Simulation summary

crystal	symmetry	system	theory	WF [eV]
Ni2GeSi(100) surface	P21, #4	9.3 Å thick	DFT-PBE	4.58